{"formula": "GeSi₃", "sg": "P4̄m2", "case": "substitutional Ce on the Ge site, an ordered alloy, with the pure elements as reservoirs", "xc": "HSE06 hybrid DFT", "remark": "a hybrid suits this metal reservoir poorly; not checked against measurements", "defect formation energy with EF halfway between the VBM and CBM [eV]": 1.80, "equilibrium charge state for a mid-gap Fermi level [e]": 0.00, "formation energy at the VBM for charge state +1 [eV]": 1.41, "formation energy at the VBM for charge state 0 [eV]": 1.80, "formation energy at the VBM for charge state -1 [eV]": 2.29}
{"formula": "beta-Ga₂O₃", "case": "substitutional Pd on the Ga site, on the Ga site with 6 O neighbours at a mean 2.00 Å, net spin 1 μB at charge 0 and 2 μB at charge -1", "xc": "DD-r2SCAN", "generalised configuration coordinate offset ΔQ between the 0 and -1 charge states [amu^½ Å]": 2.05, "largest atomic displacement between the 0 and -1 charge states [Å]": 0.19}
{"formula": "gaseous Ti(SiCl2CH3)(CH3)Cp2", "xc": "ωB97X-D3(BJ)", "dipole moment [D]": 5.64}
{"formula": "O at an interstitial site in amorphous In-Ga oxide (In:Ga = 2:1 at. ratio)", "case": "mean over sites, Fermi level at the conduction band minimum, against ½O2", "xc": "HSE06 hybrid DFT", "remark": "a learned potential made the glass; not checked against measurements, and a related check on crystals missed", "formation energy of the defect in the -2 charge state [eV]": -0.62}